Simulation summary

When NbRuTe4 (niobium ruthenium telluride) (space group Pmn21, orthorhombic) is calculated with r2SCAN+rVV10, the average Bader charge of Ru is -0.19 e, the average Bader charge of Nb is 1.28 e and the average Bader charge of Te is -0.27 e.
We ran r²SCAN on calcium orthotellurate (space group R3, rhombohedral) and found that its average Bader charge of Ca is 1.60 e, its average Bader charge of Te is 3.43 e and its average Bader charge of O is -1.37 e.
We ran r²SCAN on Mg3Ir4Sn intermetallic (space group Pmmm, orthorhombic) and found that its average Bader charge of Mg is 1.63 e, its average Bader charge of Ir is -1.46 e and its average Bader charge of Sn is 0.97 e.
We ran r²SCAN on Pa2Np2S7 (space group Cm) and found that its average Bader charge of Pa is 2.24 e, its average Bader charge of Np is 1.85 e and its average Bader charge of S is -1.17 e.
When Rh4La2Ge3Si (space group P-4m2, tetragonal) is calculated with r²SCAN, the average Bader charge of La is 1.60 e, the average Bader charge of Rh is -0.88 e, the average Bader charge of Ge is 0.01 e and the average Bader charge of Si is 0.29 e.
When SrY3Ru intermetallic (space group Pmma, orthorhombic) is calculated with r²SCAN, the average Bader charge of Sr is 0.96 e, the average Bader charge of Y is 0.59 e and the average Bader charge of Ru is -2.74 e.
When YbMg2Cu9 (space group P63/mmc) is calculated with r²SCAN, the average Bader charge of Yb is 1.42 e, the average Bader charge of Mg is 1.55 e and the average Bader charge of Cu is -0.50 e.
We ran r²SCAN on RhAu7 intermetallic (space group Fm-3m, cubic) and found that its average Bader charge of Rh is 0.10 e and its average Bader charge of Au is -0.01 e.
When Sc3Pd intermetallic (space group Immm, orthorhombic) is calculated with r²SCAN, the average Bader charge of Sc is 0.86 e and the average Bader charge of Pd is -2.58 e.
When Ta3Pd2Pt2 intermetallic (space group Cmmm, orthorhombic) is calculated with r²SCAN, the average Bader charge of Ta is 1.21 e, the average Bader charge of Pd is -0.66 e and the average Bader charge of Pt is -1.16 e.
When Sc8Te (space group I4/mmm) is calculated with r²SCAN, the average Bader charge of Te is -1.85 e.
When HfZrTiNi3PdAs4 (space group Pm) is calculated with r²SCAN, the average Bader charge of Hf is 1.72 e, the average Bader charge of Zr is 1.64 e, the average Bader charge of Ti is 1.42 e, the average Bader charge of Ni is -0.19 e, the average Bader charge of Pd is -0.55 e and the average Bader charge of As is -0.92 e.